Simulation summary

Crystal, Symmetry, System, Theory, Remark, Result
Al2Co2Ir2CuHf, P-4m2, under biaxial strain of -3% in the (001) plane, vdW-DF3-opt2, -, average DOS within approximately ±0.2 eV of the Fermi level 0.477 states/eV per atom
Zn3CoLa, Pm-3m, under 5 GPa, r2SCAN meta-GGA, -, average DOS within approximately ±0.2 eV of the Fermi level 0.591 states/eV per atom; spin polarisation near the Fermi level 1.73 %; largest local spin magnetic moment μ_spin 0.762 Bohr magnetons
AuPSe2, Pm, on the lattice of AuPS2, r2SCAN+rVV10, -, average DOS within approximately ±0.2 eV of the Fermi level 0.251 states/eV per atom; mean carrier speed at the Fermi energy 3.188 10⁵ m/s
ordered Sc3Hf0.5Zr0.5, Pmm2, -, DFT (PBEsol), -, average DOS within approximately ±0.2 eV of the Fermi level 1.690 states/eV per atom
CrNi3, Pmmm, +1.5% biaxial strain in the (001) plane, optB86b-vdW, "doubtful: the cells may be in different spin or electronic states, so their differences needn't come from the stated change", average DOS within approximately ±0.2 eV of the Fermi level 1.322 states/eV per atom
Fe5Ga, P4/mmm, -, r2SCAN meta-GGA, -, average DOS within approximately ±0.2 eV of the Fermi level 0.632 states/eV per atom; spin polarisation near the Fermi level -48.19 %; Voigt–Reuss–Hill shear modulus 57.41 GPa; Hill Young's modulus EH 153.6 GPa; elastic stiffness coefficient c11 190.9 GPa; elastic stiffness coefficient c12 153.8 GPa
SnW3, Pm-3n, -, DFT (PBEsol), -, average DOS within approximately ±0.2 eV of the Fermi level 0.489 states/eV per atom; Voigt–Reuss–Hill shear modulus 117.0 GPa; Hill Young's modulus EH 305.7 GPa; elastic stiffness coefficient c11 488.6 GPa; elastic stiffness coefficient c12 150.3 GPa; elastic stiffness coefficient c44 91.11 GPa
Ag6Au, R-3m, under 10 GPa, OFR2, -, average DOS within approximately ±0.2 eV of the Fermi level 0.261 states/eV per atom
CuTl2Cl2Br2, I4/mmm, -, DFT (PBEsol), -, average DOS within approximately ±0.2 eV of the Fermi level 0.470 states/eV per atom
TiNb3CN3, P3m1, -3.6% uniaxial strain along [11-20], DFT (PBEsol), -, average DOS within approximately ±0.2 eV of the Fermi level 0.385 states/eV per atom; elastic strain energy 14.43 meV/atom; uniaxial stress σ (positive in tension) -12.84 GPa
In2Sb2Se3Te3, P2/m, -, DFT-LDA, -, average DOS within approximately ±0.2 eV of the Fermi level 0.288 states/eV per atom
Ni2ZrSi2, I4/mmm, under biaxial strain of +1% in the (100) plane, rMS-RPBEl, -, average DOS within approximately ±0.2 eV of the Fermi level 0.581 states/eV per atom